Calculated properties

CsCl-type GaRu by vdW-DF-cx => spin moment of Ru 0.00 μB
rutile ruthenium(IV) oxide by r2SCAN+D4 => spin moment of Ru 0.74 μB